DFT results

compound	symmetry	case	method	remark	result
InGaZnO4	P2/m	W on In's site next to a vacancy of In, Ga and Zn ordered in rows, charge 0, on the In site with 6 O at 2.15 to 2.21 Å and the In site with 6 O at 2.17 to 2.23 Å	r2SCAN	-	average partial charge from Bader analysis of 2 oxygen atoms 1.5 Å away from the defect center -1.10 e; average partial charge from Bader analysis of 2 oxygen atoms 2.6 Å away from the defect center -1.23 e; Bader partial charge q on one oxygen atom lying 2.8 Å from the defect center -1.26 e; Bader partial charge q on one indium atom lying 2.8 Å from the defect center 1.94 e; Bader partial charge q on one oxygen atom lying 2.9 Å from the defect center -1.26 e; average partial charge from Bader analysis of 2 oxygen atoms 3.5 Å away from the defect center -1.29 e
Ru(CH2CHCH2)(CH2CCH2)* dissociation into Ru(CH2CHCH2)* and CH2CCH2* on Ru(0001)	-	-	r2SCAN+rVV10//rev-vdW-DF2	this method puts whole depositions too far uphill	ΔE_rxn (species adsorbed separately) 0.26 eV